Simulation summary

At the transition-state theory on HSE06-D3(BJ)//r2SCAN+rVV10 level, MoO2Cl2 adsorbed on a full inhibitor layer of 2,2,6,6-tetramethyl-3,5-heptanedione (enol) (bound by Hthd + OH* → C11H19O2* + H2O; 1.4 per nm²), less one molecule per cell, on amorphous SiO2 with 4.1 OH/nm² (surface cell area 1.45 nm², p = 10 Pa) (remark: not checked against measurements; one patch of a glass that a learned potential made; the slab has a lower form; with estimated vibrations) shows a log₁₀ of the equilibrium fractional surface coverage of the undissociated molecule at 400 °C, reactions excluded of -6.3.

At the r2SCAN+rVV10 level, MoO2Cl2 adsorbed on a full inhibitor layer of HCOOH (bound by HCOOH → CHO2* + ½ H2; 7.2 per nm²) on bare Mo(110) surface (A = 1.54 nm² per cell) (remark: not checked against measurements; the adsorbed precursor is ionized, so this holds only at about one per cell) shows a ΔE_ads for the molecularly adsorbed state (negative = stable) of -0.75 eV.

At the hybrid DFT (HSE06) level, a hydrogen–carbon defect pair (H_i–C_Ge) in diamond-cubic Ge (Fd-3m, No. 227) (total magnetic moment 1 μB for q = 0 and 0 μB for q = -1, metastable configuration at q = -1) shows a (0/-) acceptor level above the valence band of 0.59 eV and a (0/-) acceptor level below the conduction band of 0.20 eV.

At the LC-ωPBE-D3(BJ)/SMD//B3LYP-D4 level, the aqueous cleavage of the Si-N bond of Si(NH2)(OH)2-N(SiH3)2 (a cluster model of silicon nitride) by HF2⁻ (3 further explicit waters, etchant at 1 mol/L, associative path) (remark: this method missed its lab check) shows a TS4 Gibbs energy ΔG referenced to the separate reactants at 25 °C (Si–N bond rupture) of 46.9 kJ/mol and a ΔG of the product complex vs. separated reactants (25 °C) of -42.4 kJ/mol.

At the PBEsol on rescaled r2SCAN geometries level, a freestanding (0001) thin film (t = 0.55 nm) of Pd2Si (P-62m, No. 189) (3 atomic layers thick, both Pd/Si surface layers 1.75 Å above the subsurface Pd/Si layer as cut) (remark: this method missed its lab check on elements' work functions) shows a WF of 4.62 eV.

At the PBE0-D3(BJ)//ωB97X-D3(BJ) level, the gas-phase reaction MoOF4 + N2H4 → MoO(NH2NH)F3 + HF (remark: the same calculation in ωB97M-V missed its lab check on transition metals' reaction enthalpies) shows a ΔH_rxn at 298 K of -14.6 kJ/mol.

According to DFT (LDA), polar Pca2₁ Hf0.5Zr0.5O2 with cation-site fractions of 12.5% La and 6.25% W (zero stress, one Hf13Zr13La4W2O64 special quasirandom structure (SQS)) (remark: not checked against measurements) has an a-axis lattice constant of 5.263 angstrom, a b lattice parameter of 5.073 angstrom and a lattice parameter c of 5.095 angstrom.

According to r2SCAN-D4//ωB97X-D3(BJ), the gas-phase dissociation SbEt2 → SbEt + C2H5 (remark: not checked against measurements) has a bond dissociation energy D_0 of 1.91 eV.

At the r2SCAN+rVV10 level, the band of the antisymmetric Mo-F stretch of F bonded to Mo (mixed with the motion of the slab's own bonds; wag of NH2 bonded to Si; one mode per cell) at the reacting site after the step N-H* + MoF6 → N-MoF5* + HF on β-Si3N4(0001) (NH2: 6.0 nm⁻², NH: 6.0 nm⁻²) (in-plane cell area of 1.5 nm²) (remark: not checked against measurements; the product may have lower forms; less sure, as it couples to atoms that were held) shows an infrared band strength per cell for out-of-plane polarisation of 6.1 km/mol.

At the DFT (r2SCAN) level, an O atom (bonded to 1 In and 2 Ga; 3.92 Å from the defect) at an O vacancy holding one H (charge +1; as H on metal; the missing O was bonded to 1 In and 3 Ga; nearest metals Ga at 2.0 Å, In at 2.3 Å, Ga at 2.4 Å, Ga at 2.9 Å and In at 3.6 Å) in In-Ga-O in the amorphous phase (In:Ga at. ratio 1:5) (remark: not checked against measurements; a learned potential made the glass; without the cell's charged background, about 0.2 eV higher per unit of positive charge; with the core hole its sign may differ) shows an initial-state O 1s core-level binding energy shift relative to the O average in the defect-free film of -0.25 eV and an initial-state oxygen 1s core-electron binding energy minus that of the same atom without the defect of 0.06 eV.

According to PBEsol on rescaled r2SCAN geometries (VASP), Ga on Si's site at the quadruple Shockley stacking fault (4,4) on (0001) in SiC (P63mc) (4H polytype, Zhdanov numbers counted towards the Si face, charge -1, relative to its hexagonal site in the bulk on the polar fault's lower-energy side) (remark: not checked against measurements; uncertain by about 0.01 eV from the potential step across the fault) has a site energy at 0.9 Å from the fault center toward the anion face (hexagonal stacking) of 0.129 eV and a segregation energy in a cubic-stacked layer 1.6 Å from the fault centre towards the cation face of 0.192 eV.

According to ωB97M-V/C-PCM//B3LYP-D4 with no outer waters, the aqueous equilibrium [GaCl2(H2O)4]⁺ + Cl⁻ ⇌ [GaCl3(H2O)] + 3 H2O (remark: the same calculation in ωB97M-V/SMD missed its lab check) has a log K for binding at 25 °C of 5.8.

According to HSE06 on r2SCAN+rVV10 geometries, Al,F-codoped t-ZrO2 (P42/nmc) with 6.25% Al on the cation sublattice and 3.12% F on the anion sublattice (zero stress, one Zr30Al2O62F2 special quasirandom structure (SQS)) (remark: not checked against measurements) has a theoretical band-gap energy (counting any defect levels) of 5.76 eV.

According to collision-limit rate theory on ωB97M-V//ωB97X-D3(BJ), the exchange reaction HfI4(g) + AlH3(g) → HfHI3(g) + AlH2I(g) (remark: not checked against measurements; no saddle was found, and the real rate may be far lower) has a log10 rate constant (upper bound, cm3 molecule-1 s-1, 100 °C, high-P limit) of -12.4, a log10 rate constant (upper bound, cm3 molecule-1 s-1, 200 °C, high-P limit) of -11.3, a log10 rate constant (upper bound, cm3 molecule-1 s-1, 300 °C, high-P limit) of -10.5 and a log10 rate constant (upper bound, cm3 molecule-1 s-1, 400 °C, high-P limit) of -10.0.

At the scalar-relativistic r2SCAN level, the isolated neutral V–Ag diatomic system (lowest-energy state found, zero impact parameter, as a function of c.m. collision energy) (remark: not checked against measurements) shows a closest-approach distance at 1000 eV of 0.601 angstrom and a closest-approach distance at 3000 eV of 0.417 angstrom.

According to ωB97M-V//ωB97X-D3(BJ), the homogeneous gas-phase silylation step TaCl5 + Si2H6 → Ta(SiH3)Cl4 + SiH3Cl (remark: not checked against measurements) has a ΔH_rxn at 298 K of 24.5 kJ/mol, a Gibbs free energy of the products relative to the reactants at 100 °C and 1 bar of 19.4 kJ/mol, a Gibbs free energy of the products relative to the reactants at 200 °C and 1 bar of 18.6 kJ/mol, a Gibbs free energy of the products relative to the reactants at 300 °C and 1 bar of 17.8 kJ/mol and a Gibbs free energy of the products relative to the reactants at 400 °C and 1 bar of 17.1 kJ/mol.